- RhCl(CO)$_{2}$/RhAl(110) adsorption system (Al/Rh-terminated, 15.8 Al/nm² preadsorbed), lateral cell area: 1.01 nm²: rev-vdW-DF2 (remark: the surface itself rearranges; a bond is so stretched that an adsorbate may be little more than its pieces; an adsorbed state may be short-lived; it may split as it lands) shortest bond from adsorbate Rh to surface Al 2.46 Å, shortest bond from adsorbate Cl to surface Al 2.18 Å, longest Rh-C bond length within the adsorbate 1.94 Å, C-O bond length within the adsorbate 1.15 Å